Crystal & Symmetry & Method & E_form [eV per atom] \\
\hline
Sr2Ti6O11N2 & Cm & r2SCAN meta-GGA & -3.06 \\
HfZr₅Zn₄ & P4/mmm, #123 & r2SCAN meta-GGA & -0.24 \\
Cs₄Mg₃Cl₁₀ & I4/mmm, #139 & r2SCAN+rVV10 & -2.34 \\
Sc₄SiTe₂S & P2/m, #10 & r2SCAN meta-GGA & -1.42 \\